Calculated properties

LAK on r2SCAN geometries gives an In atom (bonded to 5 O; to 4 O without the defect; 3.98 Å from the defect) at an O vacancy (charge 0; the missing O was bonded to 1 In and 2 Zn; nearest metals Zn at 1.6 Å, In at 1.8 Å, Zn at 2.1 Å, Zn at 3.8 Å and In at 4.0 Å) in amorphous InGaZnO₄ with a low mass density of 5.24 g cm⁻³ (remark: such values missed their lab check, which had only other elements; a learned potential made the glass) a nuclear quadrupole interaction constant C_Q(¹¹⁵In) of 185 MHz.
r²SCAN predicts that an In atom (bonded to 5 O; 3.77 Å from the defect) at an O vacancy (charge 0; the missing O was bonded to 2 In and 1 Ga; nearest metals In at 1.7 Å, In at 2.3 Å, Ga at 2.4 Å, Ga at 3.1 Å and Zn at 3.5 Å) in amorphous In-Ga-Zn-O (In:Ga:Zn = 3:1:2) (remark: such values missed their lab check, which had only other elements; a learned potential made the glass; it may ionize in a larger cell) has a nuclear quadrupole interaction constant C_Q(¹¹⁵In) of -319 MHz and a η_Q of 0.70.